Computed values

PBEsol run on BeZn2SeTe2 (P3m1) finished: effective mass of electrons = 0.12 mₑ